Calculated properties

- clean α-Al2O3(0001) surface, surface Al atom (bonded to 3 O, and to N of the adsorbate; 0.3 Å above the adsorbate-free surface's top heavy atom) beside intact adsorbed SiH2(NHtBu)2, adsorption density 0.73 nm⁻²: HSE06 ΔSCF on r2SCAN+rVV10 geometries (remark: its lab check passed, but had no case like this; partly dissociated, with a bond stretched by over 18%; a bond of the surface opens) Al 2p3/2 BE shift from the substrate signal -0.78 eV